Within LDA, the (1 0 0) surface plane of TiMo (Cmmm) (11.1 Å film) is found to have a workfunction of 3.93 eV.
Within r2SCAN+SOC, the (1 1 1) surface plane of fcc Ag (7.0 Å film) is found to have a γ<sub>surf</sub> of 0.91 J m⁻². In experiments on Ag (Fm-3m), the mean surface energy is 1.14 J/m² (crystal-vapour).